Simulation summary

At the HSE06-D3(BJ)//r²SCAN+rVV10 level, Mo(CO)6 adsorbed on a full inhibitor layer of pivalic acid (bound by tBuCOOH + OH* → C5H9O2* + H2O; 2.8 per nm²) on amorphous SiO₂ with 4.1×10¹⁴ OH/cm² (supercell area of 1.45 nm²) (remark: not checked against measurements; one patch of a glass that a learned potential made; the slab has a lower form) shows a molecular adsorption energy (negative if bound) of -0.57 eV.